DFT results

## hexagonal C6 Mo1 Nb5 in P-62m, no. 189
LDA results
remark: doubtful: it includes the strain energy of another functional's geometry
E_mix (ref. MoC and NbC, both P-6m2): 10.33 meV/atom